First-principles data

Q: What does DFT-r2SCAN give for Ti4GaC2Bi (P-6m2, No. 187)?
A: The unscreened plasma energy of free electrons is 4.01 eV, the least unscreened plasma energy over polarisations is 1.69 eV, the lowest plasmon is 15.54 eV, the plasmonic quality −ε1/ε2 at 633 nm is 0.07, the sunlight absorbed by an opaque piece is 43 % and the daylight through a 10 nm film is 29 %.

Task: estimate the DFT-r2SCAN result for TaCoRuGa (F-43m, No. 216).
Answer: log moment slope with log volume 1.41 and hydrostatic bulk modulus 229 GPa